Computed values

Compound  Space group  System  Method  Remark  Result
monoclinic Ga₂InAl₂As₅  #8  under biaxial strain of +2.4% in the (010) plane  DD-PBE0  -  theoretical minimum vertical band gap 0.770 eV
cubic NbAlO₄  #216  -  DFT-PBEsol  -  Poisson's ratio νH in the Hill approximation 0.399; polycrystalline longitudinal sound velocity 7.552 km/s; shear sound speed (polycrystalline) 3.092 km/s; elastic Debye temperature θD 362.9 K
hexagonal Ga₃Ru₂Y  #191  -  MS2  -  formation enthalpy -0.5 eV atom⁻¹
Cs2K2NaLi3Te4  Fmm2  -  HISS  doubtful: it includes the strain energy of another functional's geometry  enthalpy of mixing ΔH_mix from the P4mm end members CsKNa₂Te₂ and CsKLi₂Te₂ 10.06 meV per atom